Calculated properties

NaSrCaGeN3 (space group C2/m), gap: HSE06, wavelength: 193, period: 100, width: 30, height: 150 by r²SCAN with the gap of HSE06, with independent particles -> real part of the film's complex refractive index at 193 nm 2.22, extinction coefficient κ of the film at a wavelength of 193 nm 1.16
Cs2CoUO6 (space group Immm) by r²SCAN+U -> bulk elastic modulus 31 GPa
TiAl4 (space group I4/m), (110) face by r2SCAN -> surface energy σ 1.35 J/m²
GaSi4C4N (space group R3m) by DD-r²SCANH with spin-orbit coupling -> DD-r2SCANH minimum direct gap minus fundamental gap 1.41 eV